Calculated properties

We ran DFT-LDA on CaMg14Nb [No. 187] and found that its electronic density of states near the Fermi level (within about 0.4 eV) is 0.599 states/eV per atom.